DFT (PBEsol) run on Ti2NbAl3 in P-3m1, (11-20) surface, 9.0 Å film finished: work function = 4.4 eV
DFT (PBEsol) run on Pt2V3Ti3 in R32 finished: longitudinal speed of sound in a polycrystal = 5.916 km/s, transverse speed of sound in a polycrystal = 3.263 km/s, elastic Debye temperature = 445.2 K
DFT (r2SCAN) run on Zr4Hf3N7 in C2/m finished: lattice constant a = 5.585 Å, lattice constant b = 3.224 Å, lattice constant c = 18.54 Å
DFT (PBEsol) run on PtNiF2 in R-3m, (11-20) surface, 4.2 Å film finished: calculated band gap = 0.0 eV
HSE06+D3(BJ) run on CuH6N2Br in C2/c, Pb atom occupying a Cu lattice site, on 1 of 4 sublattice sites finished: calculated widest gap near the Fermi level = 1.331 eV, calculated gap between filled and empty levels = 1.156 eV, net spin moment of the cell = 1 μB, largest spin moment on one atom = 0.202 μB
N12 run on Nb2Ti5HfN8 in I4/mmm, neutral N self-interstitial, 32-atom supercell, elemental reference states (remark: doubtful: it includes the strain energy of another functional's geometry) finished: formation energy = 3.2 eV
r2SCAN+SOC run on Ca2In8Sn in Cmmm, Hf substituting for Ca, 1 in 6 (remark: doubtful: it includes the strain energy of another functional's geometry) finished: substitution energy = 1.2 eV
BLYP run on In3RhIr2Mg3 in P-62m, neutral B interstitial, 27-atom supercell, elemental reference states (remark: doubtful: it includes the strain energy of another functional's geometry) finished: formation energy = 0.0 eV
MS-B86bl run on Al2CuPd6 in Fmmm finished: density of states within about 0.2 eV of the Fermi level = 0.345 states/eV per atom
hybrid DFT (HSE06) run on TaFeBa2O6 in Fm-3m, Mn atom occupying a Fe lattice site, on 1 of 4 sublattice sites (remark: not the ground state) finished: calculated gap between filled and empty levels = 0.000 eV, net spin moment of the cell = 19 μB, largest spin moment on one atom = 4.221 μB
HSE06+D3 run on TeP2O6F2 in P-3 finished: lattice constant a = 5.213 Å, lattice constant c = 6.813 Å, density = 3.351 g/cm³, mean distance to the nearest neighbour = 1.574 Å, mean spacing of the layers = 6.813 Å
hybrid DFT (HSE06) run on Hg10SSeTe8 in P1, neutral Hg vacancy (site 2 of 10), periodic cell with 40 atoms finished: calculated widest gap near the Fermi level = 0.336 eV, calculated gap between filled and empty levels = 0.000 eV
AM05 run on Ni4PdCo(11-20) slab in P3m1, 5.1 Å thin film finished: density of states within about 0.2 eV of the Fermi level = 1.670 states/eV per atom, spin polarisation near the Fermi level = -82.23 %, largest spin moment on one atom = 1.924 μB
DFT (r2SCAN) run on Pd3RhCa2Ge4 in P-4m2, neutral Pd vacancy (4-fold site), periodic cell with 40 atoms finished: mean outward shift of the defect site's first shell of neighbours = -0.222 Å, largest shift of a host atom = 0.235 Å
hybrid DFT (HSE06) run on GaRhRuZr in F-43m, Hf atom occupying a Zr lattice site, on 1 of 8 sublattice sites finished: density of states within about 0.4 eV of the Fermi level = 0.078 states/eV per atom
mTASK run on Cr2MnO8 in P-3, free-standing 2D crystal, 1L finished: net magnetic moment = 0.3 μB per atom